DFT results

Hg3MgTe4 [R3m]; GAM; compression modulus: 27 GPa
cotunnite-type CdF2, at the lattice parameters of CaF2; PET-MAD-S 1.6+D3(BJ) (machine-learned potential); compression modulus: 83 GPa [experimental value: unstrained CdF2 (Fm-3m): bulk modulus 105.4 GPa (adiabatic)]
K2NiF4-type Rb2MnF4; SevenNet-0 (machine-learned potential); compression modulus: 34 GPa
VFeCoNi [Pmmm]; PBEsol (remark: doubtful); compression modulus: 235 GPa
CsClF2 [P63/mmc]; BLYP; compression modulus: 14 GPa
Sn2Hg2SeTe3 [R-3m]; PET-MAD-S 1.6 (machine-learned potential); compression modulus: 45 GPa
TiNb4 [I4/m]; PBEsol; compression modulus: 165 GPa
CrFe3 [Pm-3n]; PET-OMat-S (machine-learned potential); compression modulus: 216 GPa
YAlCO [P63mc]; SevenNet-l3i5 (machine-learned potential); compression modulus: 149 GPa
Ag7Cu3 [C2/m]; EAM (force field); compression modulus: 115 GPa
RaSnF6 [R-3]; PET-MAD-S 1.6+D3(BJ) (machine-learned potential); compression modulus: 46 GPa
CdIn3Ir4Rh4Al4 [P-43m]; SevenNet-0 (machine-learned potential); compression modulus: 183 GPa
LaRuCrSi2 [I-4m2]; PET-OMat-S (machine-learned potential); compression modulus: 111 GPa
Nb8Re [I4/mmm]; r2SCAN; compression modulus: 193 GPa
FeNi2Al3 [P4/mmm]; PET-OMat-S (machine-learned potential); compression modulus: 164 GPa
HfNb3N4 [C2/m]; PET-MAD-S 1.6 (machine-learned potential); compression modulus: 274 GPa